Relaxed structures from a DFT study of an extra H atom in amorphous W2C

They can include metastable forms, forms that only their symmetry keeps from distorting, and reference structures, such as a clean host or a free molecule. Many lattices were held, and may come from another functional. Learned potentials proposed many of the starting structures, and made any amorphous part.

A cell of the glass with one added H atom (36 C, 1 H and 72 W atoms), relaxed in r2SCAN:
109
Lattice="11.0509 -0.2084 0.0398 -0.2085 11.1746 -0.0009 0.0384 0.0001 11.1869" pbc="T T T"
W 0.274 5.308 0.11
C 1.171 1.137 0.349
W 4.971 9.181 0.313
C 9.713 3.824 0.395
C 5.621 7.215 0.44
W 0.152 10.314 0.391
W 6.272 5.297 0.564
W 6.279 0.718 0.826
W 7.525 8.025 0.798
W 3.054 0.233 0.964
W 10.587 2.045 1.054
W 4.579 3.013 1.105
W 7.903 2.943 1.233
W 2.925 5.617 1.275
C 3.314 7.697 1.269
W 1.172 7.929 1.445
W 8.657 11.003 1.485
W 8.769 5.54 1.729
C 10.633 6.468 1.822
C 4.755 10.585 1.838
C 1.615 10.037 2.014
C 4.846 4.914 2.094
W 2.028 2.386 2.164
C 6.152 2.337 2.35
W 9.462 8.338 2.397
W 5.067 6.997 2.466
W 0.831 4.984 2.709
W 3.445 9.23 2.763
W 6.417 9.751 2.848
C 0.032 3.026 2.954
C 9.887 10.222 3.021
W 4.701 0.989 3.146
W 6.612 4.484 3.22
W 7.509 1.467 3.588
W 3.629 4.27 3.662
W 2.123 0.456 3.832
W 10.503 0.886 3.784
C 8.438 5.451 3.782
W 0.525 9.426 3.791
W 7.368 7.306 3.917
W 9.297 3.512 4.001
H 3.512 10.67 4.048
W 2.385 6.81 4.096
W 10.45 6.42 4.15
W 8.655 9.943 4.728
W 1.241 3.059 4.754
C 5.896 1.517 4.921
C 0.957 5.233 4.932
W 4.722 8.436 4.905
C 6.713 9.105 4.877
C 0.821 7.865 5.121
W 3.917 2.139 5.422
C 9.75 0.346 5.657
C 4.546 4.081 5.722
W 5.381 5.985 5.674
C 2.051 1.183 5.807
W 6.503 3.316 5.773
W 5.829 10.844 5.805
W 8.254 5.582 5.861
C 3.399 6.952 5.883
C 8.839 3.579 5.982
W 2.645 4.911 6.165
W 10.157 7.965 6.334
C 4.038 9.839 6.275
W 0.382 10.927 6.35
W 10.226 2.1 6.536
W 2.271 8.73 6.479
W 10.761 4.83 6.736
W 7.288 8.245 6.745
W 3.447 0.347 7.262
W 8.559 10.959 7.42
W 1.583 2.491 7.466
C 5.584 7.388 7.497
C 0.447 9.252 7.546
C 6.685 10.09 7.787
C 6.287 3.128 7.898
W 4.237 3.419 7.943
W 6.329 1.051 8.029
W 8.335 3.451 7.975
W 3.693 6.723 8.007
W 6.342 5.341 8.087
C 9.457 1.627 8.395
W 8.961 6.588 8.36
W 4.757 9.382 8.35
W 0.659 7.395 8.576
W 1.714 5.021 8.714
C 2.229 1.039 8.925
C 10.621 5.354 8.928
W 9.877 9.321 9.014
W 1.719 10.066 9.065
W 0.121 0.922 9.435
W 10.606 3.251 9.383
W 6.255 7.395 9.61
W 4.221 0.771 9.816
C 8.255 8.15 9.921
C 6.388 0.898 10.023
W 6.314 3.086 10.038
W 7.279 10.142 9.952
C 4.239 2.893 10.141
W 4.201 5.051 10.065
W 8.526 1.457 10.233
C 3.488 9.846 10.228
W 8.524 4.857 10.251
W 2.953 7.781 10.317
W 2.194 2.645 10.424
C 0.904 8.457 10.525
C 9.345 10.749 10.584
C 2.239 4.851 10.703
W 10.003 7.357 10.986

A cell of the glass with one added H atom (36 C, 1 H and 72 W atoms), relaxed in r2SCAN:
109
Lattice="11.3726 0.0574 -0.1 0.0563 11.128 -0.2936 -0.1021 -0.2895 10.8231" pbc="T T T"
C 6.998 8.063 -0.214
W 9.078 8.721 -0.187
W 11.133 6.89 -0.052
C 9.851 10.661 -0.085
C 1.595 11.024 -0.077
W 0.975 3.011 -0.018
C 0.454 4.922 -0.006
W 5.599 1.893 0.117
W 2.675 5.59 0.114
W 8.074 3.187 0.18
W 6.25 9.972 0.354
W 3.325 9.759 0.499
W 5.447 4.73 0.559
W 0.251 9.692 0.662
C 3.399 7.547 0.844
C 9.09 6.63 0.895
W 10.04 1.44 1.024
W 10.001 4.589 1.092
W 3.344 3.141 1.201
C 6.569 3.245 1.602
W 7.384 7.782 1.87
C 4.77 10.022 1.924
W 1.651 7.724 1.988
W 8.994 10.266 2.005
W 1.65 0.822 2.056
C 1.399 2.868 2.096
C 5.668 6.389 2.132
W 7.197 1.266 2.211
W 1.007 4.909 2.204
W 7.592 5.153 2.206
W 10.189 7.655 2.439
W 4.271 0.878 2.561
W 3.712 5.566 2.729
W 4.436 8.136 2.743
C 9.245 1.31 2.887
W 6.442 10.149 3.147
W 0.299 10.138 3.326
W 11.167 2.478 3.379
W 5.414 3.333 3.353
C 2.46 10.795 3.467
C 8.441 6.608 3.676
C 0.586 7.983 3.738
W 10.109 5.243 3.792
W 8.564 3.081 3.86
W 2.619 3.261 3.877
C 6.946 4.476 4.003
W 6.207 6.439 4.325
W 8.341 8.641 4.298
C 4.176 1.763 4.433
C 0.633 4.244 4.417
C 3.72 7.049 4.5
W 1.633 6.205 4.577
W 2.395 8.869 4.631
W 9.032 0.233 4.778
C 11.039 0.851 4.827
W 4.265 10.708 4.791
W 6.291 1.282 4.984
W 1.697 1.019 5.173
W 10.782 8.076 5.347
C 8.266 2.003 5.578
C 9.168 4.457 5.74
W 4.018 5.143 5.67
C 6.835 7.932 5.675
C 9.352 9.776 5.845
W 6.891 3.836 5.921
W 8.539 6.454 5.967
W 10.323 2.553 6.079
W 4.675 8.045 6.189
W 6.798 9.998 6.158
W 0.078 10.519 6.213
W 11.119 5.452 6.295
W 4.043 2.417 6.429
W 1.648 3.675 6.355
C 2.064 5.753 6.714
C 4.829 10.092 6.843
W 2.826 10.776 7.011
C 6.009 2.21 7.068
W 1.629 7.824 7.137
C 11.172 8.848 7.42
W 7.866 1.421 7.462
W 6.231 5.893 7.466
C 4.547 4.413 7.65
C 11.051 3.558 7.794
W 9.035 4.446 7.916
W 9.502 10.155 7.967
C 8.212 6.498 8.12
C 7.362 10.605 8.077
C 3.34 1.49 8.247
W 1.213 1.785 8.155
W 3.521 6.209 8.201
C 11.029 0.366 8.305
W 10.165 7.296 8.312
C 5.247 7.521 8.277
W 5.321 0.663 8.431
W 7.242 8.373 8.602
W 6.279 3.567 8.8
W 1.013 5.038 8.77
W 4.145 9.194 8.781
W 1.078 9.963 8.818
C 8.176 2.839 8.961
W 10.045 2.027 9.084
W 3.499 3.395 9.189
W 1.903 7.617 9.899
W 7.695 5.827 10.136
C 4.706 10.775 10.052
W 2.908 0.762 10.234
W 7.851 0.002 10.326
H 11.149 1.302 10.44
W 4.911 7.08 10.414

A cell of the glass with one added H atom (36 C, 1 H and 72 W atoms), relaxed in r2SCAN:
109
Lattice="10.9938 0.3167 0.0401 0.3125 11.2104 0.1088 0.0412 0.1099 11.1467" pbc="T T T"
C 1.74 2.661 0.152
C 5.325 8.781 0.331
W 10.349 5.229 0.542
W 4.304 6.849 0.618
C 8.661 10.72 0.557
W 10.544 9.671 0.669
C 9.496 3.215 0.768
W 1.228 0.269 0.908
W 8.343 6.987 0.907
W 6.588 0.527 1.042
W 3.613 2.016 1.025
C 5.579 2.544 1.031
W 2.359 4.67 1.008
C 1.581 9.401 1.243
W 9.55 1.135 1.273
W 7.465 3.148 1.335
C 6.305 6.143 1.284
W 1.689 7.285 1.36
W 3.654 9.592 1.669
W 5.034 4.43 1.75
C 4.909 11.337 1.902
W 0.965 2.597 2.151
W 8.302 9.653 2.306
W 5.991 8.022 2.389
C 3.63 7.737 2.486
C 9.523 5.724 2.641
C 7.976 7.653 2.903
W 10.19 7.76 2.93
W 9.497 3.665 2.969
W 0.691 5.126 3.03
W 5.444 1.959 3.133
W 7.289 5.428 3.1
W 2.871 0.481 3.183
W 1.117 9.526 3.267
W 7.97 1.101 3.431
W 3.334 6.088 3.542
W 10.81 1.082 3.728
W 5.912 10.55 3.699
C 7.214 3.113 3.82
C 5.078 4.957 3.834
W 3.19 3.293 3.855
C 1.59 1.837 4.18
C 8.058 10.301 4.231
W 3.557 8.821 4.373
C 5.72 8.537 4.461
C 1.884 4.965 4.652
W 7.91 8.255 4.853
W 9.559 5.735 5.009
W 1.05 7.106 5.028
C 9.24 0.839 5.101
C 9.956 7.813 5.084
W 10.29 9.863 5.142
W 0.545 3.323 5.177
C 7.567 6.018 5.184
W 5.597 6.532 5.276
W 8.742 2.89 5.363
W 5.736 3.595 5.401
C 1.719 9.042 5.498
W 4.328 0.918 5.601
W 1.914 11.106 5.594
C 3.647 2.912 5.939
W 7.724 11.269 6.085
W 2.871 4.839 6.393
W 5.442 9.409 6.41
C 6.022 1.535 6.627
W 3.152 7.584 6.762
W 10.042 0.88 6.976
C 7.486 9.466 7.048
W 7.607 5.069 7.112
H 9.541 5.739 7.054
C 5.184 7.563 7.239
W 1.903 2.081 7.319
C 1.154 4.1 7.258
W 0.533 6.178 7.513
W 0.864 9.021 7.485
C 1.426 11.254 7.573
W 7.546 2.403 7.724
W 10.152 3.806 7.66
W 4.641 2.79 7.817
W 5.124 5.586 7.863
W 3.539 10.748 8.105
W 7.074 7.807 8.164
C 10.259 8.085 8.188
W 9.185 9.875 8.217
C 2.887 8.687 8.498
W 6.485 10.938 8.559
C 9.551 2.108 8.725
C 6.379 3.958 8.791
C 4.562 0.913 8.95
W 9.253 6.327 9.069
W 1.458 4.209 9.394
W 4.844 8.454 9.38
W 2.48 6.723 9.492
W 0.671 11.142 9.459
W 2.81 1.782 9.677
C 10.298 4.607 9.672
W 8.55 0.608 9.788
C 4.595 6.32 9.768
W 8.373 3.732 9.975
W 5.905 2.114 10.11
C 7.685 7.417 10.103
W 4.062 4.338 10.159
W 10.972 7.902 10.183
W 2.265 9.416 10.348
W 10.865 2.617 10.431
W 6.609 5.591 10.354
W 7.349 9.434 10.7
W 4.828 10.891 10.803
C 1.12 5.979 10.928

A cell of the glass after its guest was taken out (36 C and 72 W atoms), relaxed in r2SCAN:
108
Lattice="10.9938 0.3167 0.0401 0.3125 11.2104 0.1088 0.0412 0.1099 11.1467" pbc="T T T"
C 1.732 2.705 0.118
C 5.346 8.78 0.344
W 10.381 5.152 0.46
C 8.661 10.713 0.565
C 9.42 3.181 0.735
W 4.322 6.834 0.652
W 10.533 9.631 0.691
C 5.464 2.771 0.762
W 1.209 0.271 0.909
W 8.39 7.013 0.939
W 6.587 0.53 1.034
W 3.572 1.997 1.024
W 2.334 4.682 1.007
W 9.539 1.123 1.282
W 7.418 3.097 1.329
C 6.366 6.175 1.305
W 1.709 7.305 1.341
C 1.576 9.409 1.262
W 3.663 9.594 1.667
C 4.608 0.152 1.783
W 5.023 4.494 1.811
W 0.935 2.615 2.127
W 8.292 9.648 2.315
C 9.533 5.764 2.393
W 6.027 8.031 2.405
C 3.633 7.752 2.503
W 5.421 1.966 3.046
W 9.469 3.727 2.956
W 0.627 5.179 3.019
C 7.993 7.655 2.967
W 10.195 7.767 2.995
W 7.297 5.437 3.131
W 2.859 0.486 3.177
W 1.106 9.531 3.275
W 7.971 1.097 3.429
W 3.323 6.1 3.554
W 10.809 1.098 3.742
C 7.212 3.104 3.747
W 5.895 10.558 3.694
W 3.182 3.296 3.841
C 5.099 5.002 3.902
C 1.587 1.856 4.163
C 8.045 10.312 4.228
W 3.537 8.841 4.392
C 5.72 8.538 4.462
C 1.857 4.976 4.623
W 7.927 8.299 4.937
C 9.23 0.861 5.102
W 0.537 3.344 5.15
W 1.052 7.093 5.065
C 7.566 6.057 5.24
C 9.958 7.805 5.15
W 10.302 9.867 5.169
W 8.729 2.913 5.341
W 5.743 3.544 5.341
W 9.531 5.751 5.264
W 5.605 6.542 5.31
C 1.687 9.048 5.507
W 4.338 0.893 5.576
W 1.907 11.114 5.598
C 3.673 2.915 5.899
W 7.721 11.265 6.083
W 2.867 4.834 6.369
W 5.422 9.387 6.402
C 6.007 1.515 6.628
W 3.153 7.593 6.785
W 10.035 0.892 6.987
C 7.501 9.434 7.013
C 1.162 4.083 7.235
W 7.535 5.024 7.157
W 1.924 2.072 7.3
C 5.173 7.55 7.269
W 0.571 6.158 7.538
W 0.878 9.034 7.514
W 10.17 3.81 7.629
C 1.418 11.257 7.583
W 7.532 2.406 7.717
W 4.625 2.796 7.805
W 5.056 5.581 7.9
W 3.525 10.714 8.112
W 7.067 7.821 8.188
C 10.295 8.07 8.189
W 9.191 9.863 8.201
C 2.882 8.673 8.532
W 6.459 10.879 8.507
C 9.528 2.105 8.707
C 4.564 0.889 8.912
C 6.295 3.944 8.92
W 9.245 6.292 8.916
W 1.544 4.159 9.377
W 4.846 8.441 9.41
W 2.509 6.683 9.528
W 0.66 11.141 9.481
C 10.359 4.608 9.595
W 2.818 1.757 9.681
W 8.553 0.599 9.784
C 4.62 6.289 9.817
W 8.385 3.743 9.939
W 5.98 2.024 10.043
C 7.782 7.449 10.095
W 10.94 7.851 10.209
W 4.283 4.237 10.302
W 10.855 2.631 10.426
W 6.67 5.66 10.368
W 2.216 9.393 10.356
W 7.361 9.431 10.687
W 4.819 10.876 10.79
C 1.131 5.971 10.918
